First-principles data

Compound; Symmetry; Method; Remark; E_mix (ref. Zn3In2Se6 and Zn3Tl2Se6, both R3) [meV atom⁻¹]
Zn3TlInSe6; R3; AM05; doubtful: it includes the strain energy of another functional's geometry; 0.404